Simulation summary

LAK on r2SCAN geometries predicts that an O atom (bonded to 1 In, 1 Ga and 2 Zn; 2.23 Å from the defect) at an O vacancy holding two H (charge 0; as two H on metals; the missing O was bonded to 1 Ga and 3 Zn; nearest metals Zn at 1.7 Å, Zn at 1.9 Å, Zn at 1.9 Å, Ga at 2.4 Å and In at 3.5 Å) in amorphous In-Ga-Zn oxide (In:Ga:Zn = 1:2:1) (remark: such values missed their lab check; a learned potential made the glass; includes a lasting rearrangement of the glass) has a C_Q(¹⁷O) of 3.74 MHz.
PBE0-D3(BJ)//ωB97X-D3(BJ) predicts that gaseous Ge(SH)4 (name: tetrakis(sulfanyl)germane) (remark: not checked against measurements) has an ionization energy without geometry relaxation of 9.11 eV, an adiabatic IP of 8.82 eV, an adiabatic electron affinity (AEA) of 1.12 eV and a vertical detachment energy of the anion of 2.50 eV.
harmonic transition-state theory on optB88-vdW//rev-vdW-DF2 predicts that the reaction Ir(hfac)(CO)2* → Ir(CF3C(O)CC(CF3)O)(CO)2* + H* on Ir(111) (hfac: hexafluoroacetylacetonate) (remark: the same calculation in rev-vdW-DF2 missed its lab check on barriers) has a log10 of the forward rate constant in s⁻¹ at 200 °C of 2.2, a log10 of the forward rate constant in s⁻¹ at 300 °C of 4.2, a log10 of the forward rate constant in s⁻¹ at 400 °C of 5.6, a log10 of the backward rate constant in site⁻¹ s⁻¹ at 300 °C and unit coverages of 3.1 and a log10 of the reaction probability per gas-surface collision at 300 °C of 0.0.
DFT-LDA predicts that polar orthorhombic (Pca21) HfO2 with uncompensated vacancies on 1.56% of the O sites ((111) film at 0% biaxial strain, Hf32O63 cell, uniform polarization reversal with oxygen crossing the cation planes, through Pbcm) (remark: not checked against measurements) has an energy barrier for polarization reversal of 158.8 meV per formula unit, a reaction energy of polarization switching, E$_{final}$ − E$_{initial}$, without dopant rearrangement of 0.1 meV per formula unit and a c-axis spontaneous polarization, half the polarization change on switching of 66.6 μC cm⁻².
r2SCAN + Boltzmann transport with a constant relaxation time predicts that Ba$_2$MgIr$_4$Ge$_4$ (Cmcm, orthorhombic) (relaxed using the r2SCAN functional, b the shortest axis and c the longest) (remark: this method missed its lab check on Hall coefficients for a constant mean free path; a component's sign depends on the scattering that is assumed; so anisotropic that a polycrystal's value can lie far from the mean) has an ordinary low-field Hall coefficient R$_H$ for B ∥ a at 295 K (negative for electrons) of 3.36 ×10⁻¹⁰ m³/C, a weak-field ordinary Hall coefficient at 295 K with the magnetic field along the b axis of -3.49 ×10⁻¹⁰ m³/C, an ordinary part of the weak-field Hall coefficient at 295 K for H//c (R$_H$ < 0 if electron-like) of 10.6 ×10⁻¹⁰ m³/C and an ordinary R$_H$ at 295 K (low-field limit, directional average, negative if electron-like) of 3.48 ×10⁻¹⁰ m³/C.
RPBE//rev-vdW-DF2 gives Ti(HBr)(NH) on the mixed nitrogen/titanium-terminated TiN (100) surface (remark: the same calculation in rev-vdW-DF2 missed its lab check) a ΔE$_{form}$ (ref. Ti(s), HBr(g), NH$_3$(g), H$_2$(g)) of 0.85 eV.
PBE0-D3(BJ)//ωB97X-D3(BJ) predicts that the gas-phase dissociative ionization e⁻ + CuH(hfac) → CuH⁺ + hfac + 2 e⁻ (hfac: hexafluoroacetylacetonato) (remark: not checked against measurements) has a thermodynamic threshold (T = 0 K) of 12.21 eV.
HSE06 + transition-state theory with a kT/h prefactor predicts that V_O defect in the interface region of a-HfO$_2$ on a-InGaZn$_4$O$_7$ (0.2 Å into the amorphous HfO2 from interface 1, total charge +1, reaction: H in the O vacancy → the vacancy + H on a nearby anion) (remark: one path at one site in one model; not checked against measurements) has a log10 of the ZPE-corrected forward rate constant in s⁻¹ at 125 °C of -14.3 and a log10 of the ZPE-corrected forward rate constant in s⁻¹ at 400 °C of -2.9.